LiInMn2Sn2 (Imma) / MACE-MPA-0 (machine-learned potential) / enthalpy of formation: 0.03 eV per atom